Computed values

Within PET-OMat-S (machine-learned potential), tetragonal Ba2InTaO6 [P4/mmm] (remark: without LO-TO splitting) is found to have a highest zone-center phonon of 722 cm⁻¹.
Within PBEsol, Cd2SSe [R-3m] (at 0.5 GPa) (remark: doubtful) is found to have a density of states within about 0.2 eV of the Fermi level of 0.133 states/eV per atom.
B2 ScPt [Pm-3m] was studied in LDA, where its density of states within about 0.2 eV of the Fermi level equals 0.637 states/eV per atom, its mean Fermi velocity equals 6.881 10⁵ m/s, its shear modulus (Hill average) equals 44.80 GPa, its Young's modulus (Hill average) equals 123.1 GPa, its elastic constant C11 equals 200.8 GPa and its elastic constant C12 equals 144.7 GPa.
Within r2SCAN+D3(BJ), BiSb7 [R3m] is found to have an elastic constant C44 of 31.95 GPa, a Poisson's ratio (Hill average) of 0.232, a longitudinal speed of sound in a polycrystal of 3.223 km/s, a transverse speed of sound in a polycrystal of 1.904 km/s and an elastic Debye temperature of 199.1 K.
cubic Mg2AgCd [Fm-3m] (P = 8 GPa) was studied in PBEsol, where its lowest optical phonon at the zone centre (negative if imaginary) equals 102.5 cm⁻¹.
A free-standing 2D crystal of ordered WSe1.5Te0.5 (in-plane uniaxial ε = -1.5%, ⊥ shortest lattice translation) was studied in PBEsol (remark: doubtful), where its electron affinity equals 3.7 eV.
monoclinic ordered AlAs0.75Sb0.25 [Cm] (+4.5% (010) biaxial strain) was studied in GFN1-xTB (tight binding), where its volume equals 24 Å³ per atom.
Co3S4 [Fd-3m] (+1.5% biaxial strain in the (001) plane) was studied in RPBE, where its density of states within about 0.4 eV of the Fermi level equals 0.693 states/eV per atom.